Q: What does r²SCAN give for Al2IrLi (#225) (remark: not checked against measurements)?
A: The Fermi surface area summed over both spins is 36.2 Å⁻², the mean Fermi velocity is 9.07 ×10⁵ m/s and the density of states at the Fermi level is 0.370 states/(eV atom).

Task: estimate the RPBE at r²SCAN's lattice result for the C-Be pair (CN–BeB) in c-BN (charge 0, C3v symmetry, atom: the defect's C, with 3 B and 1 Be as neighbours).
Answer: single-atom (Einstein) wavenumber (stiffest axis, with all other atoms held) 967 cm-1

Q: What does harmonic transition-state theory on rev-vdW-DF2 give for the dissociation of adsorbed cyclo[C(CH2CH3)(O)CHCHCHCH] into adsorbed EtCp and adsorbed O on the Mo(110) surface (remark: this method missed its lab check on barriers)?
A: The log10 of the forward rate constant in s⁻¹ (200 °C) is 10.8, the log10 of the forward rate constant in s⁻¹ (300 °C) is 11.2, the log10 of the forward rate constant in s⁻¹ (400 °C) is 11.5 and the log10 of the backward rate constant in s⁻¹ (300 °C, per site at unit coverages) is -3.5.

Q: What does HSE06 on r²SCAN geometries give for a hydroxyl's O at interstitial H (charge +1) in amorphous 3:2:1 indium-gallium-zinc oxide (remark: such values missed their lab check; a learned potential made the glass; some sites include a lasting rearrangement of the glass)?
A: The size of the quadrupole coupling C_Q of ¹⁷O (mean over 8 sites) is 5.85 MHz, the size of the quadrupole coupling C_Q of ¹⁷O (lowest of 8 sites) is 4.94 MHz, the size of the quadrupole coupling C_Q of ¹⁷O (highest of 8 sites) is 7.24 MHz and the scatter (1σ) of the size of the quadrupole coupling C_Q of ¹⁷O (over 8 sites) is 0.78 MHz.

Q: What does PBE0-D3(BJ) give for the gas-phase reaction GeMe3(OiPr) → GeMe3 + OiPr?
A: The Ge-O distance to the leaving ligand in the reactant is 1.789 Å, the total Wiberg-Mayer bond order to the leaving ligand is 0.76, the relaxed force constant of the bond that breaks is 356 N/m, the Bader charge on the leaving ligand in the reactant is -0.67 e and the electronic dissociation energy to unrelaxed fragments is 396 kJ/mol.

Q: What does r²SCAN+rVV10 give for the reaction O-H* + GaMe3 → O-GaMe2* + CH4 (first ligand exchange) on hydroxylated ZnO (wurtzite) (0001), 5.6 bridging OH/nm^2 (1.08 nm² supercell) (remark: this method missed its lab check on barriers; a more strongly bound state lies off this path; the polar slab has an unscreened field)?
A: The activation barrier (from the adsorbed state) is 1.17 eV.

Task: estimate the r²SCAN + dilute-defect thermodynamics with r²SCAN vibrations result for Si on the Hf site (SiHf) in Hf2Si (#140) (remark: not checked against measurements).
Answer: log10 of the equilibrium concentration per lattice site at 400 °C (stoichiometric crystal) -19.5, log10 of the equilibrium concentration per lattice site at 400 °C (0.2 at.% excess Hf) -43.6 and log10 of the equilibrium concentration per lattice site at 400 °C (0.2 at.% excess Si) -2.7

Q: What does r²SCAN-D4//PBE0-D3(BJ) give for the gas-phase reaction Fe(dmbd)(CO)3 → Fe(CO)3 + dmbd (dmbd: 2,3-dimethylbutadiene) (remark: not checked against measurements)?
A: The bond dissociation enthalpy at 298 K is 268.9 kJ/mol.